Calculated properties

Crystal  Space group  Case  Method  Result
CrIr  P$\bar{6}$m2, hexagonal  -  PBEsol  average DOS within approximately ±0.2 eV of the Fermi level 0.877 states/eV per atom; average electron speed at the Fermi level 4.137 10⁵ m/s
PdCu$_{5}$Zn$_{6}$  Cmmm, orthorhombic  (010) slab, film 11.4 angstroms in thickness  HSE06  average DOS within approximately ±0.2 eV of the Fermi level 0.312 states/eV per atom
half-Heusler MgPdSb  F$\bar{4}$3m, cubic  (110) slab, film 19.9 angstroms in thickness  PBEsol  average DOS within approximately ±0.2 eV of the Fermi level 0.436 states/eV per atom
Hf$_{4}$C$_{2}$AsSe  P$\bar{6}$m2, hexagonal  (11$\bar{2}$0) slab, film 5.1 angstroms in thickness  HSE06  average DOS within approximately ±0.2 eV of the Fermi level 0.479 states/eV per atom